Computed values

SiH$_{3}$SiH$_{2}$* → SiH$_{3}$* + SiH$_{2}$* on Cl-precovered, Si-terminated Mo$_{3}$Si(110) (4.4 Cl/nm²), A = 1.35 nm²; optB88-vdW//rev-vdW-DF2 (remark: not checked against measurements; the layer rearranges into a higher form than its reference, and a lower one may exist; an adsorbate has partly split; an adsorbed state may be short-lived); reaction energy (each species adsorbed separately) -0.46 eV
single sheet of h-BN, reaction H2O → OH* + H* (dissociative adsorption), simulation cell of area 1.35 nm²; r2SCAN+rVV10 (remark: charges from the smooth valence density); Bader charge of the reacting B atom at the transition state 2.30 e; Bader charge of the reacting N atom at the transition state -2.14 e; Bader charge of the reacting O atom at the transition state -1.33 e; Bader charge of the reacting H atom at the transition state 0.55 e
4H-silicon carbide in P6$_{3}$mc, $\mathrm{Ga_{Si}}$–$\mathrm{Si_{C}}$, lowest-energy structure taken separately for each charge; DFT (r2SCAN) (remark: the pair may not be bound; not checked against measurements); transition level above valence band (0/-1) 1.15 eV; pressure coefficient of the transition level's height above the valence band (0/-1) 8 meV/GPa; pressure coefficient of the transition level's depth below the conduction band (0/-1) -6 meV/GPa
an O vacancy near the interface of amorphous Al2O3 on monolayer MoS2, 3.8 Å into the amorphous Al2O3 from interface 2, at a site bonded to 3 Al, Fermi level at the VBM of monolayer MoS2, against O2 molecules; HISS (remark: one site in one model; a nearby site is lower; a lower state of another sort isn't counted; not converged with the cell's size; a lower structure may be missing; not checked against measurements); formation energy (charge +2) 1.81 eV
Pb-doped anatase TiO$_{2}$ with 1 Pb on the Ti sublattice and 2 H at interstitial sites per 16 f.u., energetically most favorable arrangement found, stress-free cell (C2), referred to ideal anatase axes with a ≤ b, mechanically clamped single-domain response at 0 K; r2SCAN+rVV10 with PBEsol's Born charges and ε∞ (remark: this method missed its lab check); lowest principal static permittivity 27.9; middle principal static permittivity 42.5; highest principal static permittivity 45.2
the sixth transition state in the aqueous cleavage of the Si-N bond of Si(NH2)2(OH)-N(SiH3)2 (a cluster model of silicon nitride) by HF with HCl, 3 further explicit waters, etchant at 1 mol/L, its parts already together, associative path; at this point: Si-N breaks; ωB97M-V/SMD//B3LYP-D4; Si-N Wiberg bond order (bond to the leaving group) 0.14; intrinsic atomic orbital charge on the central Si 1.85 e; intrinsic atomic orbital charge on the leaving N -1.15 e
adsorbate-free Ge(100) with buckled Ge-Ge dimers in a p(2×2) arrangement, C atom (bonded to H and 2 C) of intact adsorbed hexafluoroacetylacetone (enol), surface coverage 0.78 nm⁻²; r2SCAN ΔSCF on r2SCAN+rVV10 geometries (remark: its lab check passed, but had no case like this); core-level C 1s binding energy (from the vacuum level of the adsorbate-free surface, calibrated to one measured line) 289.31 eV
amorphous mixed oxide of indium, gallium and zinc in the atomic proportions 3:1:1, In atom (bonded to 5 O and 1 H; to 5 O without the defect; 2.18 Å from the defect) at interstitial H (charge -1; as H on metal; nearest metals In at 1.8 Å, In at 2.2 Å, In at 2.8 Å, Ga at 3.6 Å and In at 3.6 Å); HSE06 on r2SCAN geometries (remark: such values missed their lab check, which had only other elements; a learned potential made the glass; the structure isn't a minimum in HSE06; usually not the lowest form at this charge; includes a lasting rearrangement of the glass); quadrupole coupling C_Q of ¹¹⁵In -276 MHz
Ta2Si in I4/mcm, free-standing 0.83 nm diameter [100] nanowire, 21 atoms per repeat, as Ta14Si7; DFT (r2SCAN) (remark: magnetic here, unlike the bulk, perhaps spuriously; functionals differ widely on its moments; another spin state competes; another spin state is nearly tied, and may conduct very differently); largest atomic magnetic moment 0.17 μB; lowest atomic magnetic moment (negative if opposed to the largest) -0.17 μB; net sum of the atomic magnetic moments (per 21-atom cell) 0.00 μB
zinc-blende InP in F-43m, Ga on P's site, charge -1, spin 1/2, about C1 symmetry, nucleus: P with 4 In at 2.55 to 2.62 Å, 4.09 Å from the atom with the most spin; hybrid DFT (HSE06) (remark: the isotropic part lacks core polarization); principal ³¹P hyperfine value (smallest in size) 60.4 MHz; principal ³¹P hyperfine value (middle in size) 61.6 MHz; principal ³¹P hyperfine value (largest in size) 113 MHz
wurtzite ZnO in P63mc, Cu on Zn's site next to Si on Zn's site, in its lowest form at each charge; hybrid DFT (HSE06) (remark: not checked against measurements); lowest principal value of the elastic dipole (positive if it expands the crystal) (charge +1, Fermi level at the valence band top) -1.1 eV; middle principal value of the elastic dipole (positive if it expands the crystal) (charge +1, Fermi level at the valence band top) 0.2 eV; highest principal value of the elastic dipole (positive if it expands the crystal) (charge +1, Fermi level at the valence band top) 2.6 eV
amorphous indium-zinc oxide (1:5 In:Zn), O atom (bonded to 1 In and 3 Zn at 1.99 to 2.12 Å), quenched structure 6, no defects; HSE06 on r2SCAN geometries (remark: such values missed their lab check; a learned potential made the glass); quadrupole coupling C_Q of ¹⁷O -3.18 MHz
the reaction Ru(CH2CHCHCH2)(PhEt)* → Ru(PhEt)* + CH2CHCHCH2* on Ru(10-15) precovered with 1.2 PhEt per nm², 1.69 nm² cell, PhEt: ethylbenzene; harmonic transition-state theory on r2SCAN+rVV10//rev-vdW-DF2 (remark: the same calculation in rev-vdW-DF2 missed its lab check on clean surfaces' barriers; the barrier may be too high, as the path starts above the reactants' lowest state; the saddle has no imaginary mode on a rigid slab; may be too fast, as any rise to the separated fragments isn't counted); log10 of the reaction probability per collision from the gas (300 °C, if the layer doesn't block it) 0.0
chlorine-doped TiO$_{2}$ in the anatase (I41/amd) structure (Cl on 1.56% of O sites, 9.1×10²⁰ Cl atoms per cm³), neutral dopants repeated periodically, r2SCAN lattice constants of the undoped host, site symmetry m (C$_{s}$), SOC neglected; DFT (r2SCAN) (remark: the same calculation in HSE06 missed its lab check; another form is close in energy, and other methods may prefer it); optical effective mass (undoped host with as many electrons in rigid bands) 0.878 m_e; unscreened plasma energy (undoped host with as many electrons in rigid bands) 1.20 eV
Si–H bond-breaking reaction of the model silicon cluster Si(SiH$_{3}$)$_{3}$-H with water in the aqueous phase, 2 additional explicit water molecules, pure water, direct pathway without an adduct; DLPNO-CCSD(T)/CBS//B3LYP-D4 plus ωB97M-V/SMD solvation (remark: this method missed its lab check); Gibbs energy barrier at 25 °C (largest rise from the reactants or any minimum reached first) 172.8 kJ/mol; log10 of the Eyring rate per bond in s⁻¹ (25 °C, in pure water) -17.5
amorphous gallium-zinc oxide (5:1 Ga:Zn), O atom (bonded to 1 Ga and 2 Zn; 3.28 Å from the defect) at an O vacancy holding one H (charge +1; as H on metal; the missing O was bonded to 3 Ga and 1 Zn; nearest metals Ga at 1.7 Å, Ga at 2.1 Å, Ga at 2.3 Å, Zn at 2.8 Å and Ga at 3.5 Å); DFT (r2SCAN) (remark: not checked against measurements; a learned potential made the glass; without the cell's charged background, about 0.2 eV higher per unit of positive charge; with the core hole its sign may differ); initial-state O 1s binding-energy shift (relative to its element's mean in the defect-free film) 0.10 eV; initial-state O 1s binding-energy shift (relative to the same atom without the defect) 0.49 eV
the aqueous equilibrium [Ge(OH)6]²⁻ + C6H6O3 ⇌ [Ge(C6H5O3)(OH)5]²⁻ + H2O, ligand, in any protonation state: maltolate; ωB97M-V/SMD//B3LYP-D4 with 12 explicit outer waters (remark: not checked against measurements, and ωB97M-V/SMD's mean absolute error on binding constants is 2.5 log units); log10 of the equilibrium constant at 25 °C 3.6; standard Gibbs energy of reaction at 25 °C -20.4 kJ/mol
interstitial Ni in amorphous Ta$_{3}$N$_{5}$, q = +2, E$_{F}$ = E$_{g}$/2 above the VBM, average of the lowest-energy sites of all cells; r2SCAN+rVV10 on r2SCAN geometries (remark: not checked against measurements; a learned potential made the glass); solution energy (against bulk Ni) -0.84 eV; solution energy (against a free Ni atom) -5.69 eV
HfO$_{2}$($\bar{1}$11) (monoclinic phase, bare surface), ligand transfer O* + Hacnac → O-H* + acnac* (acnac = 4-iminopent-2-en-2-olate), which hands acnac to a top Hf atom (originally bonded to 6 O), cell area 1.31 nm²; r2SCAN+rVV10; Bader charge of the reacting Hf atom at the transition state 2.75 e; Bader charge of the reacting H atom at the transition state 0.58 e; Bader charge of the reacting N atom at the transition state -1.31 e
rupture of the Si–N bond of Si(NH$_{2}$)F$_{2}$-NHSiH$_{3}$ (a molecular model of silicon nitride) by the OH⁻ anion together with the N(CH$_{3}$)$_{4}$⁺ cation in water, associative alternative to the most favorable pathway found, 1 M etchant as a preformed complex, 3 added explicit waters; ωB97M-V/SMD//B3LYP-D4 (remark: this method missed its lab check; ωB97M-V's Si-N barriers are far below those from measured etch rates); Gibbs energy barrier at 25 °C (largest rise from the reactants or any minimum reached first) 61.1 kJ/mol
W(110)-(2×1) with 0.5 ML of O in threefold hollow sites, N atom (in H3N2; bonded to H and N, and to 2 W of the surface) of the adsorbed product of the step N2H4 → NHNH2* + H* (N2H4 dissociates at a bond to H), surface coverage 0.88 nm⁻²; PBEsol ΔSCF on r2SCAN+rVV10 geometries (remark: not checked against measurements; the product may have lower forms); core-level N 1s binding-energy shift (relative to N bonded to 2 H and N in gaseous N2H4, after adding the adsorbate-free surface's work function) -1.18 eV
rutile tin dioxide, $\mathrm{Cr_{Sn}}$, charge +2, spin 1, about C2v symmetry, nucleus: Cr with 6 O at 1.67 to 2.26 Å, part of the defect and with the most spin; hybrid DFT (HSE06); net spin on the atom (in its Voronoi cell) 1.190 electrons; net s spin on the atom (in its PAW sphere) 0.008 electrons; net p spin on the atom (in its PAW sphere) 0.010 electrons; net d spin on the atom (in its PAW sphere) 1.185 electrons
zincblende boron arsenide, $\mathrm{Ar_{i}}$; G0W0@r2SCAN + r2SCAN relaxation energies (remark: the carriers may be the host's own; a lower state may be missing; not converged with the cell's size; not checked against measurements); transition level above valence band (+1/0) 0.79 eV
clean TiN(100), Br atom (in Br3Si; bonded to Si, and to Ti of the surface; one of 2 alike) of reacted SiBr4 (split into Br3Si (on Ti) and Br (on Ti)), surface coverage 0.86 nm⁻²; PBEsol ΔSCF on r2SCAN+rVV10 geometries (remark: its lab check passed, but had no case like this; other products may be lower); core-level Br 3d5/2 binding energy (from the Fermi level, calibrated to one measured line) 69.80 eV
α-cristobalite SiO2(101) with 4.9 single silanols per nm², Si atom (in H3O2Si; bonded to 2 H and O, and to O of the surface) of the adsorbed product of the step O-SiH3* + H2O2 → O-SiH2(OOH)* + H2 (earlier: SiH3(NiPr2) binds at O-H and loses NiPr2 as HNiPr2), coverage 0.61 per nm²; PBEsol ΔSCF on r2SCAN+rVV10 geometries (remark: not checked against measurements; the product may have lower forms); core-level Si 2p3/2 binding-energy shift (relative to Si bonded to 3 H and N in gaseous SiH3(NiPr2)) 1.27 eV
the reaction HCHO* → HCO* + H* on Rh(111) precovered with 1.9 acac per nm², 1.57 nm² cell, acac: acetylacetonate; harmonic transition-state theory on RPBE//rev-vdW-DF2 (remark: any barrier to entering the layer is left out); log10 of the reaction probability per collision from the gas (300 °C, if the layer doesn't block it) -3.1
the gas-phase protolysis TiBr4 + CH3CH2OH → Ti(CH3CH2O)Br3 + HBr; PW6B95-D3(BJ)//ωB97X-D3(BJ) (remark: the same calculation in ωB97M-V missed its lab check on transition metals' reaction enthalpies); reaction enthalpy at 298 K -19.7 kJ/mol
reaction Ir(C2H4)2(acac)* → Ir(C2H4)2* + acac* on Ir(211) precovered with 4.4 Al per nm², 1.82 nm² cell, acac: acetylacetonate; RPBE//rev-vdW-DF2 (remark: an adsorbed state may be short-lived; the barrier may be far too high, as the path may not begin at the reactant's lowest pose; no saddle was found on the path); energy of the proposed path's top above the adsorbed reactant 0.19 eV
gaseous GaH2(OtBu), name: (tert-butoxo)dihydridogallium; G0W0@ωB97X-D3(BJ)//ωB97X-D3(BJ) (remark: not checked against measurements); binding energy of occupied level 14 (counted from the highest, with levels of like energy grouped) 26.4 eV; binding energy of occupied level 15 (counted from the highest, with levels of like energy grouped) 30.1 eV
amorphous mixed oxide of indium, gallium and zinc in the atomic proportions 1:2:1, Zn atom (bonded to 3 O; to 4 O without the defect; 2.49 Å from the defect) at interstitial H (charge -1; as a hydroxyl; nearest metals Zn at 2.5 Å, Ga at 2.5 Å, Ga at 2.6 Å, Zn at 2.9 Å and Ga at 3.1 Å); HSE06 on r2SCAN geometries (remark: such values missed their lab check; a learned potential made the glass; it may ionize in a larger cell; metals trap two of the electrons, and in HSE06 such forms are almost never as stable as charge +1; includes a lasting rearrangement of the glass); quadrupole coupling C_Q of ⁶⁷Zn 24.2 MHz
H-covered AlN(0001)-2×2 with N adatoms, reaction Ga(C2H5)3(g) + H* → Ga(C2H5)2* + C2H6(g) (exchange with a surface group; the molecule's C atom bonds to the surface group's H atom, and the rest of the molecule stays on the surface) at a surface N adatom, 1.00 nm² cell; RPBE//r2SCAN+rVV10 (remark: not checked against measurements; a higher saddle may lie on the way; a lower path may exist; the saddle covers only a later part of the step); activation barrier (from the start of the path) 1.31 eV; transition-state energy (relative to the separated reactants) 0.72 eV
ordered In$_{0.5}$Al$_{0.5}$P in P$\bar{4}$m2, $\mathrm{Cl_{P}}$; hybrid DFT (HSE06) (remark: a further charge may be stable); highest stable charge 2 e; lowest stable charge 0.00 e